Calculated properties

compound; space group; system; functional; remark; result
tetragonal RbAgC2; P4/mmm, #123; -; r²SCAN; -; formation energy 0.27 eV/atom
tetragonal CaGa2Al2; P4/nmm, #129; (100)-oriented surface, 8.6 Å thin film; r²SCAN; -; surface energy 0.84 J/m2
cubic Zr3SnO8; P-43m, #215; In substitutional on Zr (In_Zr), substitution level 1/12; LMBJ; -; "net spin moment of the cell 1 μB; largest spin moment on one atom 0.065 μB"
hexagonal BaPdO3; P6_3mc, #186; (10-10)-oriented surface, 9.8 Å thin film; r2SCAN+D3(BJ); -; ionization energy 3.97 eV
Y4InSnC2; P-6m2; (11-20) surface, 7.1 Å film; HSE; -; work function 2.19 eV
CsRbTe; P4/nmm; neutral Rb vacancy, 24-atom cell; HSE; doubtful: the k-mesh, or the interpolation on it, may be too coarse; "theoretical widest gap near the Fermi level 2.366 eV; theoretical gap between filled and empty levels 0.119 eV"
tetragonal TiNi2Si2; I4/mmm, #139; neutral Ti antisite on the Si site (Ti_Si), 25-atom simulation cell; GGA-PBEsol; -; density of states within about 0.4 eV of the Fermi level 0.687 states/eV per atom
orthorhombic Sr2LaIr6Si6; Fmmm, #69; -; N12; -; density of states within about 0.4 eV of the Fermi level 0.330 states/eV per atom
Mo3Al8; C2/m; Au substituting for Mo (11-fold site), 1 in 9; HSE; -; density of states within about 0.4 eV of the Fermi level 0.179 states/eV per atom
triclinic RbLiSnBrCl5; P1, #1; -; GGA-PBEsol; -; volume 30.2 Å³/atom
hexagonal Sr6Cu5AgZn6; P-6, #174; -; GGA-PBEsol; -; volume 21.8 Å³/atom
tetragonal Si7C3; I-4m2, #119; neutral vacancy on the Si sublattice (V_Si) (site 3 of 4), 50-atom simulation cell, C-rich chemical potentials; HSE; doubtful: it includes the strain energy of another functional's geometry; formation energy -2.94 eV